EuHf(PO4)2 [C2/m]
functional: DFT (r2SCAN)
nearest neighbours (P–O): 1.50 Å
nearest neighbours (Hf–O): 2.02 Å
nearest neighbours (Eu–O): 2.60 Å

Sc2CuSi [P21/m]
functional: DFT (r2SCAN)
nearest neighbours (Cu–Si): 2.45 Å
nearest neighbours (Sc–Cu): 2.74 Å

LaAg4Si2 [Cmmm]
functional: DFT (r2SCAN)
nearest neighbours (Si–Si): 2.36 Å
nearest neighbours (Ag–Si): 2.59 Å
nearest neighbours (La–Si): 3.26 Å

Sc2CuGa3 [P3m1]
functional: DFT (r2SCAN)
nearest neighbours (Cu–Ga): 2.48 Å
nearest neighbours (Ga–Ga): 2.54 Å
nearest neighbours (Sc–Cu): 2.73 Å
nearest neighbours (Sc–Ga): 2.81 Å

CaScB4 [P6/mmm]
functional: DFT (r2SCAN)
nearest neighbours (B–B): 1.84 Å
nearest neighbours (Sc–B): 2.52 Å
nearest neighbours (Ca–B): 2.76 Å

Rb2HgZnF6 [Fm-3m]
functional: DFT (r2SCAN)
nearest neighbours (Zn–F): 2.02 Å
nearest neighbours (Hg–F): 2.29 Å
nearest neighbours (Rb–F): 3.05 Å

C4H4Br2N2 [P-1]
functional: r2SCAN+rVV10
nearest neighbours (C–H): 1.08 Å
nearest neighbours (C–N): 1.32 Å
nearest neighbours (C–Br): 1.85 Å

LaMg3Ag2 [P6/mmm]
functional: DFT (r2SCAN)
nearest neighbours (Mg–Ag): 2.86 Å
nearest neighbours (La–Ag): 3.42 Å

Sr3Au2Ga3 [Cmcm]
functional: DFT (r2SCAN)
nearest neighbours (Ga–Ga): 2.45 Å
nearest neighbours (Au–Ga): 2.63 Å
nearest neighbours (Sr–Ga): 3.24 Å
nearest neighbours (Sr–Au): 3.26 Å

Rb2NpZrO6 [Fm-3m]
functional: DFT (r2SCAN)
nearest neighbours (Np–O): 2.08 Å
nearest neighbours (Zr–O): 2.12 Å
nearest neighbours (Rb–O): 2.98 Å

SrCePd2Sb2 [P-3m1]
functional: r2SCAN+rVV10
nearest neighbours (Pd–Sb): 2.63 Å
nearest neighbours (Ce–Pd): 3.30 Å
nearest neighbours (Sr–Sb): 3.45 Å

Tl2FeRhO6 [R3]
functional: r2SCAN+U
nearest neighbours (Fe–O): 2.00 Å
nearest neighbours (Rh–O): 2.03 Å
nearest neighbours (Tl–O): 2.18 Å

La4RhCu [P21/m]
functional: DFT (r2SCAN)
nearest neighbours (La–Rh): 2.81 Å
nearest neighbours (La–Cu): 2.96 Å

Sr2Mg12Ag7 [P-6]
functional: DFT (r2SCAN)
nearest neighbours (Mg–Ag): 2.69 Å
nearest neighbours (Sr–Ag): 3.45 Å

RbKUCl6 [P-31c]
functional: r2SCAN+U
nearest neighbours (U–Cl): 2.64 Å
nearest neighbours (K–Cl): 3.14 Å
nearest neighbours (Rb–Cl): 3.32 Å

BaPtWO6 [P312]
functional: DFT (r2SCAN)
nearest neighbours (W–O): 1.93 Å
nearest neighbours (Pt–O): 2.02 Å
nearest neighbours (Ba–O): 2.69 Å